Calculated properties

Crystal & Symmetry & Functional & Result \\
\hline
W2Br3Cl3 & Pmma & r2SCAN+U+rVV10 & net magnetization 0.00 Bohr magnetons per atom \\
O$_2$H$_5$Br & C2/m, no. 12 & r2SCAN+rVV10 & E$_{form}$ -0.93 eV/atom \\